When monoclinic YCuAl11 (C2/m) is calculated with r2SCAN (remark: metallic, and in good metals electrons carry most of the heat), the K/G is 2.96, the vl is 6.18 km s⁻¹, the shear-wave speed cs is 2.98 km s⁻¹, the vm is 3.35 km s⁻¹, the Debye temperature TD is 390 K and the minimal lattice thermal conductivity (k_min) is 1.0 W m-1 K-1.
We ran r2SCAN on orthorhombic Pd6Cu5Al (Cmmm) and found that its mean atomic volume is 13.3 Å³/atom.
When hexagonal Ba2In6Ga3 (P-62m) is calculated with r2SCAN, the bare intraband plasma frequency ħω_p is 2.89 eV, the lowest of the three principal unscreened plasma energies is 2.51 eV, the lowest plasmon energy ħω_pl is 10.85 eV, the localised surface plasmon Q factor (−ε1/ε2) for 633 nm light is 0.07, the total solar absorptance of an opaque surface is 36 % and the luminous transmittance T_lum for a 10 nm thin film is 14 %.
When hexagonal OsB2 (P6_3/mmc) is calculated with r2SCAN, the N(EF) with SOC is 0.28 per eV per atom and the E_coh (SOC) is 6.93 eV per atom.